Calculated properties

A Si atom (in C6H16NSi; bonded to 2 H and N, and to O of the surface) of reacted SiH3(NiPr2) (split into C6H16NSi (on O) and H (on Si)) on dried amorphous SiO2, with strained, exposed Si and 1.4 free OH per nm² (coverage 0.69 per nm²) was studied in r2SCAN ΔSCF on r2SCAN+rVV10 geometries (remark: not checked against measurements; one small patch, and a learned potential made the glass; the surface is metastable, as it has a lower form; other products may be lower), where its Si 2p3/2 core-level shift with respect to gaseous SiH3(NiPr2) (its Si bound to 3 H and N) equals 0.44 eV, its initial-state part of the Si 2p3/2 shift (relative to Si bonded to 3 H and N in gaseous SiH3(NiPr2)) equals 1.21 eV and its final-state (screening) part of the Si 2p3/2 shift (relative to Si bonded to 3 H and N in gaseous SiH3(NiPr2)) equals -0.77 eV.
Within RPBE, 2-atom Al cluster on the Ti(0001) surface (best structure from the search, no reaction with the substrate) (remark: the same calculation in r2SCAN+rVV10 missed its lab check; the slab's magnetism may be an artefact) is found to have an energy gain per atom on clustering of isolated adatoms (positive if clustering is favorable) of 0.08 eV, a detachment energy of one atom to an isolated adatom of 0.17 eV, an E/atom above the bulk metal of -0.18 eV and an energy released per atom on forming the adsorbed cluster from free gas-phase atoms (positive if exothermic) of 3.34 eV.
The square-microfaceted, densely packed step (type A) on the (111) surface, terminated by N atoms, of titanium mononitride (Fm-3m) (unreconstructed single-layer step, vicinal (223) surface, terrace width 12.0 Å, most stable edge termination in PBEsol at mid-range chemical potentials, lowest-coordinated atom 3-fold N, deficit of 0.33 N atoms per period relative to bulk plus terraces) was studied in r2SCAN+rVV10 on rescaled PBEsol geometries (remark: such dipoles came out smaller than the few measured ones), where its electric dipole moment of one repeat length of step (positive for work function change ΔΦ < 0) equals 1.101 D.
Within r2SCAN meta-GGA, tetragonal ZrO2 (P42/nmc) (polar-phase (101) in-plane lattice, ε∥ = -1%, this phase in its lowest-energy epitaxial orientation) (remark: not checked against measurements) is found to have a calculated band gap of 4.64 eV.
Within LDA on r2SCAN+rVV10 geometries, a slab model of the tetragonal HfO2 (101) surface (P42/nmc, free-standing, 6 cation layers) (indexed on a 3.6 × 3.6 × 5.2 Å cell, bare, doped with 1 Al for Hf and 1 F for O per 45 Å² cell, dopants in the outermost cation layer) (remark: the same calculation in r2SCAN+rVV10 missed its lab check; the doped film is only metastable; the doped film is only metastable with the dopants in the middle) is found to have an Al segregation energy with respect to the middle of the slab (negative values favor segregation) of -0.957 eV per Al.
Within r2SCAN+rVV10, the reaction [C4H9S]* + Hf(MeCp)2Me2 → Me* + [C4H9S]Hf(MeCp)2Me (Hf(MeCp)2Me2 = dimethylbis(methylcyclopentadienyl)hafnium) at a full inhibitor layer of butanethiol (bound by BuSH + OH* → C4H9S* + H2O; 3.3 per nm²), less one molecule per cell, on amorphous HfO2 with 6.7×10¹⁴ OH/cm² (surface cell area 1.19 nm²) (remark: one patch of a glass that a learned potential made) is found to have a partial charge of the reacting S atom at the transition state from Bader analysis of -0.68 e and a partial charge of the reacting C atom at the transition state from Bader analysis of -0.56 e.
Within r2SCAN meta-GGA, cleavage through a sheet of As on Si sites in the (111) plane of Si (Fd-3m) (1.95 As per nm² or 1 per 4 primitive cells of the plane, neutral cell, cut between atomic planes 2.36 Å apart, with As on the relaxed surface after cleaving) is found to have a Bader charge on As of -0.76 e, a shortest arsenic-silicon distance of 2.417 Å, a height h_As above the highest host surface atom of 0.36 Å and an As magnetic moment of 0.02 μ_B.
Within unimolecular rate theory on ωB97M(2)//PBE0-D3(BJ), gaseous MoOBr4 (10 Pa in a N2 background of 100 Pa) (remark: the same calculation in ωB97M-V missed its lab check on main-group rates) is found to have a log10 of the upper limit to the total single-step unimolecular decomposition rate in s⁻¹ at 100 °C of -3.1, a log10 of the upper limit to the total single-step unimolecular decomposition rate in s⁻¹ at 200 °C of 0.2, a log10 of the upper limit to the total single-step unimolecular decomposition rate in s⁻¹ at 300 °C of 2.1, a log10 of the upper limit to the total single-step unimolecular decomposition rate in s⁻¹ at 400 °C of 3.4 and a temperature at which the upper bound on the total single-step unimolecular decomposition rate constant reaches 0.01 s⁻¹ of 130 °C.
Nb_5/ML-WSe2 (ML = monolayer) (lowest-energy flat-lying configuration) was studied in r2SCAN+rVV10 (remark: the program warned about an electronic state), where its d_min(Nb-Nb) in the cluster equals 2.22 Å, its minimum distance to surface Se atoms equals 2.60 Å, its overall charge state of the cluster from Bader charge analysis equals 1.11 e, its net Hirshfeld spin moment of the cluster equals 0.8 μ_B and its adhesion energy relative to the free cluster frozen in its supported geometry (positive = bound) equals 3.78 eV.
Within RPBE-D3//r2SCAN+rVV10, Hf(NEt2)4 adsorbed on bare Cu2O(111) (adsorbed as the whole molecule, 0.81 per square nanometre) (remark: not checked against measurements) is found to have an adsorption energy, negative when adsorption is favourable of -3.55 eV.
Within LAK on r2SCAN geometries, a Ga atom (bonded to 4 O; to 5 O without the defect; 3.00 Å from the defect) at interstitial H (charge -1; as H on metal; nearest metals Ga at 1.6 Å, Ga at 2.5 Å, Ga at 2.8 Å, Ga at 3.0 Å and Ga at 3.3 Å) in gallium zinc oxide (amorphous, 5 Ga per 1 Zn) (remark: such values missed their lab check; a learned potential made the glass; usually not the lowest form at this charge) is found to have a quadrupole interaction constant C_Q of the ⁷¹Ga nucleus of 17.9 MHz.
Within r2SCAN with semicore states, an O atom (bonded to 1 Ga and 2 Zn at 1.80 to 1.96 Å) in gallium zinc oxide (amorphous, 1 Ga per 1 Zn) (melt-quench model no. 2, without defects) (remark: such values missed their lab check; a learned potential made the glass; the sign means little, as η is near 1) is found to have a ¹⁷O quadrupole coupling constant (C_Q) of -4.41 MHz.